## Hf on In's site near the interface of amorphous HfO2 on amorphous In2O3, 6.6 Å into the amorphous In2O3 from interface 1, at a site bonded to 6 O
TASK results
remark: one site in one model; shallow levels aren't counted
stable defect charge from VBM to CBM of amorphous In2O3: 1 e